Computed values

With r2SCAN, we obtain for AlCuMg2Se4 (Pmn21) an enthalpy of formation of -1.10 eV per atom.
Calculations on Se3Sr (P-421m) with r2SCAN yield an enthalpy of formation of -1.14 eV per atom.
Calculations on Sr23Sn4VO32 (Cmmm) with r2SCANh yield a theoretical band gap Eg of 1.68 eV.
With r2SCAN, we obtain for Mg8Mn3O11 (R-3m) a mass density of 4.16 g/cm^3, a signed distance to the hull of all other phases (positive above) of 24 meV per atom and a cohesive energy Ec of 5.14 eV per atom.